First-principles data

compound & space group & theory & intraband plasma frequency [eV] \\
\hline
GaMgCa & P$\bar{6}$2m & r²SCAN, from the optical spectrum & 4.12 \\